| Compound | Space group | Theory | Result |
|---|---|---|---|
| orthorhombic ScTeS | No. 63 | r2SCAN+rVV10 | states at the Fermi level per eV per atom of its element (Sc 3d) 0.43; states at the Fermi level per eV per atom of its element (Te 5s) 0.029; states at the Fermi level per eV per atom of its element (Te 5p) 0.25; states at the Fermi level per eV per atom of its element (S 3p) 0.035 |
| monoclinic Y₂Zn₃Ga₂ | No. 12 | DFT-r2SCAN | states at the Fermi level per eV per atom of its element (Y 4d) 0.72; states at the Fermi level per eV per atom of its element (Zn 3d) 0.011; states at the Fermi level per eV per atom of its element (Ga 4s) 0.015; states at the Fermi level per eV per atom of its element (Ga 4p) 0.31 |
| trigonal Ba₃Pd₂ScO₉ | No. 164 | DFT-r2SCAN | states at the Fermi level per eV per atom of its element (Ba 5d) 0.080; states at the Fermi level per eV per atom of its element (Pd 4d) 1.09; states at the Fermi level per eV per atom of its element (Sc 3d) 0.037; states at the Fermi level per eV per atom of its element (O 2p) 0.60 |
| Sr2NiIrAl4 | Amm2 | DFT-r2SCAN | states at the Fermi level per eV per atom of its element (Sr 4d) 0.48; states at the Fermi level per eV per atom of its element (Ni 3d) 0.36; states at the Fermi level per eV per atom of its element (Ir 5d) 0.43; states at the Fermi level per eV per atom of its element (Al 3p) 0.40 |
| hexagonal Mg₄IrPtGe₂ | No. 187 | DFT-r2SCAN | states at the Fermi level per eV per atom of its element (Ir 5d) 0.24; states at the Fermi level per eV per atom of its element (Pt 5d) 0.13; states at the Fermi level per eV per atom of its element (Ge 4s) 0.038; states at the Fermi level per eV per atom of its element (Ge 4p) 0.26 |
| monoclinic Sc₄Ta₂C₃S₃ | No. 15 | DFT-r2SCAN | states at the Fermi level per eV per atom of its element (Sc 3d) 0.49; states at the Fermi level per eV per atom of its element (Ta 5d) 0.88; states at the Fermi level per eV per atom of its element (C 2p) 0.11; states at the Fermi level per eV per atom of its element (S 3p) 0.067 |
| tetragonal Ti₂Al₃ | No. 83 | DFT-r2SCAN | states at the Fermi level per eV per atom of its element (Ti 3d) 1.11; states at the Fermi level per eV per atom of its element (Al 3p) 0.17 |
| orthorhombic La₂YSn₇ | No. 65 | DFT-r2SCAN | states at the Fermi level per eV per atom of its element (La 5d) 0.48; states at the Fermi level per eV per atom of its element (La 4f) 0.063; states at the Fermi level per eV per atom of its element (Y 4d) 0.46; states at the Fermi level per eV per atom of its element (Sn 5s) 0.036; states at the Fermi level per eV per atom of its element (Sn 5p) 0.28 |
| Ni21In2P6 | Fm-3m | DFT-r2SCAN | states at the Fermi level per eV per atom of its element (Ni 3d) 0.41; states at the Fermi level per eV per atom of its element (In 5s) 0.26; states at the Fermi level per eV per atom of its element (In 5p) 0.11; states at the Fermi level per eV per atom of its element (P 3p) 0.14 |
| tetragonal Ba₇Bi₂AsO₂ | No. 139 | r2SCAN+rVV10 | states at the Fermi level per eV per atom of its element (Ba 5d) 0.59; states at the Fermi level per eV per atom of its element (Bi 6s) 0.004; states at the Fermi level per eV per atom of its element (Bi 6p) 0.070; states at the Fermi level per eV per atom of its element (As 4s) 0.014; states at the Fermi level per eV per atom of its element (As 4p) 0.067; states at the Fermi level per eV per atom of its element (O 2p) 0.009 |
| rhombohedral In₂Sn | No. 166 | DFT-r2SCAN | states at the Fermi level per eV per atom of its element (In 5s) 0.085; states at the Fermi level per eV per atom of its element (In 5p) 0.29; states at the Fermi level per eV per atom of its element (Sn 5s) 0.053; states at the Fermi level per eV per atom of its element (Sn 5p) 0.34 |
| Hf4AuAlC2 | P-6m2 | DFT-r2SCAN | states at the Fermi level per eV per atom of its element (Hf 5d) 0.81; states at the Fermi level per eV per atom of its element (Au 5d) 0.13; states at the Fermi level per eV per atom of its element (Al 3p) 0.23; states at the Fermi level per eV per atom of its element (C 2p) 0.14 |